Calculated properties

- In₂GaAlO₆ (R3, #146), (112̄0) plane strained biaxially by +3%: DFT (PBEsol) unit-cell edge length c 14.47 angstrom, crystallographic density Dx 6.237 g cm⁻³, average nearest-neighbor distance ⟨dNN⟩ 1.970 angstrom, minimum distance from O to its nearest neighbors 1.889 angstrom, first-shell O bond distance (max.) 2.360 angstrom, εzz (z normal to the (112̄0) plane) -2.503 %